Computed values

r2SCAN ΔSCF on r2SCAN+rVV10 geometries run on bare β-Si3N4(0001), surface Si atom (bonded to 3 N, and to F of the adsorbate; 0.2 Å below the adsorbate-free surface's top heavy atom) beside the adsorbed product of the step WF5* → WF4* + F* (earlier: WF6 dissociates at its bond to F), coverage 0.67 per nm² (remark: its lab check passed, but had no case like this; the surface is metastable, as it has a lower form; the product may have lower forms) finished: Si 2p3/2 core ionization energy (relative to the vacuum level of the surface with no adsorbate, calibrated using one experimental peak) = 106.64 eV, XPS chemical shift of Si 2p3/2 from the substrate component = -0.17 eV, initial-state contribution to the substrate-referenced silicon 2p3/2 binding-energy shift = -0.51 eV, Si 2p3/2 core-level shift from the substrate line (final-state part only) = 0.34 eV
r2SCAN ΔSCF on r2SCAN+rVV10 geometries run on bare InP (110) substrate, Si atom (in Cl5Si2; bonded to 3 Cl and Si) of reacted Si2Cl6 (split into Cl5Si2 (on P) and Cl (on In)), coverage 0.68 × 10¹⁴ cm⁻² (remark: its lab check passed, but had no case like this; other products may be lower) finished: Si 2p3/2 core ionization energy (relative to the vacuum level of the surface with no adsorbate, calibrated using one experimental peak) = 107.92 eV
HSE06 ΔSCF on r2SCAN+rVV10 geometries run on clean (001)-oriented monoclinic HfO2 surface, Si atom (in C3H9Si; bonded to 3 C, and to O of the surface) of reacted SiMe3(NHSiMe3) (split into C3H10NSi (on Hf) and C3H9Si (on O)), coverage 0.95 × 10¹⁴ cm⁻² (remark: its lab check passed, but had no case like this; the surface is metastable, as it has a lower form; other products may be lower) finished: Si 2p3/2 core ionization energy (relative to the vacuum level of the surface with no adsorbate, calibrated using one experimental peak) = 106.43 eV
RPBE ΔSCF on r2SCAN+rVV10 geometries run on bare Cu(100) surface, Si atom (in SiH3; bonded to 3 H, and to 4 Cu of the surface; one of 2 alike) of reacted Si2H6 (split into 2 × SiH3 (on Cu)), coverage 0.99 × 10¹⁴ cm⁻² (remark: its lab check passed, but had no case like this; other products may be lower) finished: Si 2p3/2 core-level binding energy (CLBE, Fermi-level reference, aligned to one measured peak) = 100.01 eV
PBEsol ΔSCF on r2SCAN+rVV10 geometries run on hydroxylated α-Al2O3(0001) surface with 15.3 bridging OH groups per nm², Si atom (in a molecule with no bond to the surface; bonded to O and 3 C) of intact adsorbed SiMe3(OEt), coverage 0.73 × 10¹⁴ cm⁻² (remark: its lab check passed, but had no case like this) finished: Si 2p3/2 core ionization energy (relative to the vacuum level of the surface with no adsorbate, calibrated using one experimental peak) = 105.67 eV
r2SCAN ΔSCF on r2SCAN+rVV10 geometries run on bare GaAs (110) substrate, Si atom (in Cl5Si2; bonded to 3 Cl and Si) of reacted Si2Cl6 (split into Cl5Si2 (on As) and Cl (on Ga)), coverage 0.74 × 10¹⁴ cm⁻² (remark: its lab check passed, but had no case like this; other products may be lower) finished: Si 2p3/2 core ionization energy (relative to the vacuum level of the surface with no adsorbate, calibrated using one experimental peak) = 107.88 eV
PBEsol ΔSCF on r2SCAN+rVV10 geometries run on clean hexagonal La2O3(0001), Si atom (bonded to N and 3 C; one of 2 alike) of intact adsorbed SiMe3(NHSiMe3), coverage 0.83 × 10¹⁴ cm⁻² (remark: its lab check passed, but had no case like this; a little less sure, as it converged slowly) finished: Si 2p3/2 core ionization energy (relative to the vacuum level of the surface with no adsorbate, calibrated using one experimental peak) = 105.38 eV
PBEsol ΔSCF on r2SCAN+rVV10 geometries run on bare NiSi(010), in the setting Pnma, whose b is the shortest axis, surface Si atom (bonded to 4 Ni and Si, and to Si of the adsorbate; 0.2 Å above the adsorbate-free surface's top heavy atom) beside reacted SiMe3(NHSiMe3) (split into C3H9Si (on Si) and C3H10NSi (on Si)), coverage 0.44 per nm² (remark: its lab check passed, but had no case like this; the thin slab distorts; the surface is metastable, as it has a lower form; other products may be lower) finished: Si 2p3/2 core-level binding energy (CLBE, Fermi-level reference, aligned to one measured peak) = 99.18 eV, XPS chemical shift of Si 2p3/2 from the substrate component = -0.59 eV
PBEsol ΔSCF on r2SCAN+rVV10 geometries run on bare AlN (10-10) substrate, Si atom (in Cl4Si2; bonded to 2 Cl and Si, and to N of the surface; one of 2 alike) of reacted Si2Cl6 (split into Cl4Si2 (on Al and N) and 2 × Cl (on Al)), coverage 1.08 × 10¹⁴ cm⁻² (remark: its lab check passed, but had no case like this; other products may be lower) finished: Si 2p3/2 core ionization energy (relative to the vacuum level of the surface with no adsorbate, calibrated using one experimental peak) = 107.42 eV
PBEsol ΔSCF on r2SCAN+rVV10 geometries run on bare Si(100), with buckled dimers (p(2×2)), Si atom (in Cl3Si; bonded to 3 Cl, and to Si of the surface) of the adsorbed product of the step SiCl3* → SiCl2* + Cl* (earlier: Si2Cl6 dissociates at its bond to SiCl3; SiCl3 = trichlorosilyl), coverage 0.85 per nm² (remark: its lab check passed, but had no case like this; the product may have lower forms) finished: Si 2p3/2 core ionization energy (relative to the vacuum level of the surface with no adsorbate, calibrated using one experimental peak) = 107.16 eV, XPS chemical shift of Si 2p3/2 from the substrate component = 2.82 eV
r2SCAN ΔSCF on r2SCAN+rVV10 geometries run on hydroxyl-terminated wurtzite ZnO(0001) with bridging OH at a surface density of 5.6 nm⁻², Si atom (in SiH3; bonded to 3 H, and to O of the surface) of the adsorbed product of the step O-H* + SiH3(NiPr2) → O-SiH3* + HNiPr2, coverage 0.92 × 10¹⁴ cm⁻² (remark: its lab check passed, but had no case like this; the slab has an unscreened polarization field; the slab's own field lowers the top's lines by roughly 0.2 eV against the substrate's; the product may have lower forms) finished: Si 2p3/2 core ionization energy (relative to the vacuum level of the surface with no adsorbate, calibrated using one experimental peak) = 104.62 eV
r2SCAN ΔSCF on r2SCAN+rVV10 geometries run on clean (001)-oriented C54 TiSi2 surface, Si atom (in CH3Cl2Si; bonded to C and 2 Cl, and to Si of the surface) of reacted SiMeCl3 (split into CH3Cl2Si (on Si and Ti) and Cl (on Ti)), coverage 0.64 × 10¹⁴ cm⁻² (remark: its lab check passed, but had no case like this; the thin slab distorts; the surface is metastable, as it has a lower form; other products may be lower) finished: Si 2p3/2 core-level binding energy (CLBE, Fermi-level reference, aligned to one measured peak) = 101.72 eV, XPS chemical shift of Si 2p3/2 from the substrate component = 2.74 eV, initial-state contribution to the substrate-referenced silicon 2p3/2 binding-energy shift = 2.04 eV, Si 2p3/2 core-level shift from the substrate line (final-state part only) = 0.70 eV
r2SCAN ΔSCF on r2SCAN+rVV10 geometries run on amorphous SiO2 bearing 2.1 trimethylsiloxy (OSiMe3) groups and 2.1 OH per nm², surface Si atom (bonded to O and 2 C, and to O of the adsorbate; 1.8 Å below the adsorbate-free surface's top heavy atom) beside reacted O3 (turned into CH3O3 (with CH3 from the slab, on Si)), coverage 0.69 × 10¹⁴ cm⁻² (remark: its lab check passed, but had no case like this; one small patch, and a learned potential made the glass; the surface is metastable, as it has a lower form; other products may be lower) finished: Si 2p3/2 core ionization energy (relative to the vacuum level of the surface with no adsorbate, calibrated using one experimental peak) = 106.40 eV, XPS chemical shift of Si 2p3/2 from the substrate component = -1.99 eV, initial-state contribution to the substrate-referenced silicon 2p3/2 binding-energy shift = -1.72 eV, Si 2p3/2 core-level shift from the substrate line (final-state part only) = -0.27 eV
PBEsol ΔSCF on r2SCAN+rVV10 geometries run on bare Co(0001) surface, Si atom (in SiH; bonded to H, and to 3 Co of the surface) of the adsorbed product of the step SiH2* → SiH* + H* (earlier: SiH4 dissociates at its bond to H, then the fragment gives H to the face), coverage 1.19 × 10¹⁴ cm⁻² (remark: its lab check passed, but had no case like this; the product may have lower forms) finished: Si 2p3/2 core-level binding energy (CLBE, Fermi-level reference, aligned to one measured peak) = 99.25 eV